Simulation summary

the gas-phase reaction Pd(C5Me5)2 → Pd(C5Me5) + C5Me5
functional: PBE0-D3(BJ)
remark: a ground state's spin is unsure
shortest Pd-C distance to the leaving ligand in the reactant: 2.151 Å
longest Pd-C distance to the leaving ligand in the reactant: 2.665 Å
total Wiberg-Mayer bond order to the leaving ligand: 0.90
Bader charge on the leaving ligand in the reactant: -0.17 e
electronic dissociation energy to unrelaxed fragments: 297 kJ/mol

the gas-phase reaction Pd(iPrCp)2 → Pd(iPrCp) + iPrCp
functional: PBE0-D3(BJ)
remark: a ground state's spin is unsure
shortest Pd-C distance to the leaving ligand in the reactant: 2.348 Å
longest Pd-C distance to the leaving ligand in the reactant: 2.377 Å
total Wiberg-Mayer bond order to the leaving ligand: 0.89
Bader charge on the leaving ligand in the reactant: -0.25 e
electronic dissociation energy to unrelaxed fragments: 289 kJ/mol